Simulation summary

[r2SCAN meta-GGA] indium zinc oxide (amorphous, 1 In per 3 Zn), Zn atom (bonded to 4 O; 3.93 Å from the defect) at an O vacancy holding one H (charge +1; as H on metal; the missing O was bonded to 4 Zn; nearest metals Zn at 1.9 Å, Zn at 2.0 Å, Zn at 2.0 Å, Zn at 3.0 Å and Zn at 3.5 Å) (remark: not checked against measurements; a learned potential made the glass; without the cell's charged background, about 0.2 eV higher per unit of positive charge; with the core hole its sign may differ): initial-state Zn 1s binding-energy shift (relative to its element's mean in the defect-free film) = -0.10 eV, initial-state Zn 1s binding-energy shift (relative to the same atom without the defect) = 0.03 eV
[r2SCAN meta-GGA] gallium zinc oxide (amorphous, 5 Ga per 1 Zn), Zn atom (bonded to 4 O; 3.31 Å from the defect) at interstitial H (charge +1; as a hydroxyl; nearest metals Ga at 2.4 Å, Ga at 2.5 Å, Ga at 2.9 Å, Ga at 3.1 Å and Zn at 3.3 Å) (remark: not checked against measurements; a learned potential made the glass; without the cell's charged background, about 0.2 eV higher per unit of positive charge; with the core hole its sign may differ): initial-state Zn 1s binding-energy shift (relative to its element's mean in the defect-free film) = 0.28 eV, initial-state Zn 1s binding-energy shift (relative to the same atom without the defect) = 0.14 eV
[r2SCAN meta-GGA] indium zinc oxide (amorphous, 1 In per 5 Zn), Zn atom (bonded to 5 O; 3.48 Å from the defect) at interstitial H (charge +1; as a hydroxyl; nearest metals Zn at 2.4 Å, Zn at 2.4 Å, Zn at 2.5 Å, In at 2.7 Å and Zn at 2.7 Å) (remark: not checked against measurements; a learned potential made the glass; without the cell's charged background, about 0.2 eV higher per unit of positive charge; with the core hole its sign may differ): initial-state Zn 1s binding-energy shift (relative to its element's mean in the defect-free film) = -0.04 eV, initial-state Zn 1s binding-energy shift (relative to the same atom without the defect) = 0.03 eV
[r2SCAN meta-GGA] gallium zinc oxide (amorphous, 1 Ga per 1 Zn), Zn atom (bonded to 4 O; 3.07 Å from the defect) at an O vacancy holding one H (charge +1; as H on metal; the missing O was bonded to 1 Ga and 3 Zn; nearest metals Ga at 1.9 Å, Zn at 2.1 Å, Zn at 2.7 Å, Ga at 2.8 Å and Zn at 3.1 Å) (remark: not checked against measurements; a learned potential made the glass; without the cell's charged background, about 0.2 eV higher per unit of positive charge; with the core hole its sign may differ): initial-state Zn 1s binding-energy shift (relative to its element's mean in the defect-free film) = 0.15 eV, initial-state Zn 1s binding-energy shift (relative to the same atom without the defect) = -0.10 eV
[r2SCAN meta-GGA] amorphous Ga-Zn oxide (Ga:Zn = 1:2), Zn atom (bonded to 4 O; 3.64 Å from the defect) at interstitial H (charge -1; as a hydroxyl; nearest metals Zn at 2.4 Å, Zn at 2.6 Å, Zn at 2.6 Å, Zn at 2.6 Å and Zn at 2.7 Å) (remark: not checked against measurements; a learned potential made the glass; metals trap two of the electrons, and in HSE06 such forms are almost never as stable as charge +1; includes a lasting rearrangement of the glass; without the cell's charged background, about 0.2 eV higher per unit of positive charge; with the core hole its sign may differ): initial-state Zn 1s binding-energy shift (relative to its element's mean in the defect-free film) = 0.14 eV, initial-state Zn 1s binding-energy shift (relative to the same atom without the defect) = 0.24 eV
[r2SCAN meta-GGA] amorphous Ga-Zn oxide (Ga:Zn = 2:1), Zn atom (bonded to 4 O; 3.41 Å from the defect) at an O vacancy with one H 3.0 Å away (charge -1; as H on metal; the missing O was bonded to 2 Ga and 2 Zn; the metals nearest to the vacant site are Ga at 1.1 Å, Ga at 1.7 Å, Zn at 2.5 Å, Ga at 3.2 Å and Zn at 3.4 Å) (remark: not checked against measurements; a learned potential made the glass; metals trap two of the electrons; includes a lasting rearrangement of the glass; without the cell's charged background, about 0.2 eV higher per unit of positive charge; with the core hole its sign may differ): initial-state Zn 1s binding-energy shift (relative to its element's mean in the defect-free film) = 0.06 eV, initial-state Zn 1s binding-energy shift (relative to the same atom without the defect) = 0.08 eV
[r2SCAN meta-GGA] a-In–Ga–Zn–O with cation ratio In:Ga:Zn = 1:3:6, Zn atom (bonded to 3 O; 2.38 Å from the defect) at interstitial H (charge -1; as a hydroxyl; nearest metals Zn at 2.4 Å, Ga at 2.4 Å, Zn at 2.5 Å, Zn at 2.6 Å and Ga at 2.6 Å) (remark: not checked against measurements; a learned potential made the glass; metals trap two of the electrons, and in HSE06 such forms are almost never as stable as charge +1; includes a lasting rearrangement of the glass; without the cell's charged background, about 0.2 eV higher per unit of positive charge; with the core hole its sign may differ): initial-state Zn 1s binding-energy shift (relative to its element's mean in the defect-free film) = 0.50 eV, initial-state Zn 1s binding-energy shift (relative to the same atom without the defect) = -0.17 eV
[r2SCAN meta-GGA] indium zinc oxide (amorphous, 1 In per 2 Zn), Zn atom (bonded to 4 O; 3.57 Å from the defect) at an O vacancy with two H 4.3 Å away (charge 0; as two H on metals; the missing O was bonded to 4 In; the metals nearest to the vacant site are In at 2.2 Å, In at 2.7 Å, In at 2.7 Å, In at 2.9 Å and Zn at 3.0 Å) (remark: not checked against measurements; a learned potential made the glass; includes a lasting rearrangement of the glass; with the core hole its sign may differ): initial-state Zn 1s binding-energy shift (relative to its element's mean in the defect-free film) = 0.19 eV, initial-state Zn 1s binding-energy shift (relative to the same atom without the defect) = -0.08 eV
[r2SCAN meta-GGA] amorphous InGaZnO4 (a-InGaZnO4), Zn atom (bonded to 4 O; 3.48 Å from the defect) at interstitial H (charge +1; as a hydroxyl; nearest metals Ga at 2.5 Å, Ga at 2.5 Å, In at 2.8 Å, In at 2.8 Å and Ga at 3.2 Å) (remark: not checked against measurements; a learned potential made the glass; includes a lasting rearrangement of the glass; without the cell's charged background, about 0.2 eV higher per unit of positive charge; with the core hole its sign may differ): initial-state Zn 1s binding-energy shift (relative to its element's mean in the defect-free film) = -0.30 eV, initial-state Zn 1s binding-energy shift (relative to the same atom without the defect) = -0.20 eV